Calculations on the initial uptake of HfI4 after the inhibitor butylphosphonic acid (100 Pa; a layer with a one-molecule gap in each cell wherever it stays) on bare Ru(0001) as against amorphous HfO2 with 6.7 × 10¹⁴ OH/cm² (P_prec = 10 Pa) with transition-state theory on optB88-vdW//r2SCAN+rVV10 (no better than guessing on published processes) (remark: r2SCAN+rVV10 missed its lab check on sticking probabilities; first steps on ideal surfaces, not a film's selectivity; one patch of a glass that a learned potential made; this approach missed its lab check on selectivity; uptake on HfO2 may be too high; uptake on Ru(0001) is rough) yield a log10 of the Ru(0001)/HfO2 uptake rate ratio at 150 °C of -14.5 and a log10 of the Ru(0001)/HfO2 uptake rate ratio at 250 °C of -12.6.